According to DFT (LDA), WMoN2 (space group P3m1) (remark: doubtful) has a mean Fermi velocity ⟨v_F⟩ of 3.314 10⁵ m/s. At the DFT-PBEsol level, CuCoPtNi (space group Pmmm) shows a magnetization M of 0.66 Bohr magnetons per atom. At the DFT-PBEsol level, Mg₂Cd₄S₃Te₃ (space group P3m1, #156) (fixed Mg₂Zn₄S₃Te₃ cell) shows a computed energy band gap of 0.25 eV. According to DFT-PBE, Co₂PI (space group P6̄m2, #187) (under an applied pressure of 5 GPa) has a near-Fermi-level density of states (DOS, window half-width ≈ 0.2 eV) of 0.747 states/eV per atom and a mean Fermi velocity ⟨v_F⟩ of 3.101 10⁵ m/s.